Computed values

Q: What does HSE06+D3(BJ) give for C6Cl6 (hexachlorobenzene) (space group P21/c)?
A: The theoretical band-gap energy is 4.35 eV.